crystal; system; theory; Zr–O distance to the leaving group [angstrom]; modulus of the imaginary frequency ωi [1/cm]; forming Zr–F bond distance [angstrom]; attack angle relative to the bond to the leaving group [°]
first TS of the aqueous Zr(OH)3-OZr(OH)3 + HF reaction (Zr-O bond breaking, cluster model of ZrO2); "1 further explicit water, etchant at 1 mol/L, a path on which the metal first binds the new group; at this point: Zr-F forms and H transfer"; B3LYP-D4/C-PCM; 1.966; 82; 3.061; 83